Calculated properties

When neutral niobium on the titanium site in TiNbWN₃ (space group P3m1) (24-atom cell, μ_i = μ_i(pure element)) is calculated with DFT (PBEsol), the E_f is 0.9 eV.

When neutral hafnium on the tin site in HfSnPtS₆ (space group P3m1) (36-atom cell, μ_i = μ_i(pure element)) is calculated with mBEEF (remark: doubtful: it includes the strain energy of another functional's geometry), the E_f is -3.3 eV.

When a neutral gold vacancy in AuCu₂In (space group I4̄m2) (36-atom cell, μ_i = μ_i(pure element)) is calculated with r2SCAN+SOC (remark: doubtful: it includes the strain energy of another functional's geometry), the E_f is 1.1 eV.

We ran MACE-MPA-0 (machine-learned potential) on a neutral ruthenium vacancy in ZrRuAl (space group Cmcm) (36-atom cell, μ_i = μ_i(pure element)) and found that its E_f is 2.1 eV.

We ran SevenNet-l3i5 (machine-learned potential) on a neutral zirconium vacancy (next to 3 C and 3 N) in Zr₃CN (space group R3m) (35-atom cell, μ_i = μ_i(pure element)) and found that its E_f is 4.9 eV.

We ran MACE-MPA-0 (machine-learned potential) on a neutral scandium vacancy in Sc₂InN (space group R3̄m) (28-atom cell, μ_i = μ_i(pure element)) and found that its E_f is 2.5 eV.

We ran PET-OMat-S (machine-learned potential) on a neutral platinum vacancy (5-fold site) in Zr₂RuPt₃Si₄ (space group P4̄m2) (30-atom cell, μ_i = μ_i(pure element)) and found that its E_f is 2.8 eV.

When neutral aluminum on the arsenic site (site 3 of 7) in Ga₇AlAs₇Sb (space group R3m) (48-atom cell, μ_i = μ_i(pure element)) is calculated with DFT (PBEsol) (remark: doubtful), the E_f is 3.2 eV.

When a neutral gallium vacancy (next to 3 N and 1 P) in Ga₂Al₃N₂P₃ (space group P1) (30-atom cell, μ_i = μ_i(pure element)) is calculated with DFT (r2SCAN), the E_f is 4.4 eV.

When a neutral ruthenium vacancy in NbRuRhPt (space group Pmmm) (32-atom cell, μ_i = μ_i(pure element)) is calculated with DFT (PBEsol), the E_f is 2.0 eV.

We ran DFT (PBEsol) on a neutral In-on-Sc antisite (site 2 of 2) in MgSc4In3 (space group Pmma) (32-atom cell, from the pure elements) and found that its E_f is 0.7 eV.

When neutral interstitial hydrogen in NbW₅Mo₂ (space group C2/m) (24-atom cell, μ_i = μ_i(pure element)) is calculated with DFT (r2SCAN), the E_f is 0.5 eV.